Formula & Space group & Theory & Result \\
\hline
LiZn$_{3}$InS$_{5}$ & #82 & r2SCAN+rVV10 & density ρ 3.88 g/cm3; cohesive energy 3.48 eV/atom \\
Co2Pt9 & I4/mmm & r2SCAN meta-GGA & density ρ 19.37 g/cm3; decomposition energy (negative if stable) 29 meV/atom; cohesive energy 5.58 eV/atom; total density of states (TDOS) at E$_{F}$ 1.06 per eV per atom \\
RhAuSn$_{3}$ & #156 & r2SCAN meta-GGA & density ρ 9.66 g/cm3; cohesive energy 3.86 eV/atom; total density of states (TDOS) at E$_{F}$ 0.476 per eV per atom \\
NaCo4As12 & Im-3 & r2SCAN meta-GGA & density ρ 6.81 g/cm3; cohesive energy 3.50 eV/atom; total density of states (TDOS) at E$_{F}$ 0.322 per eV per atom \\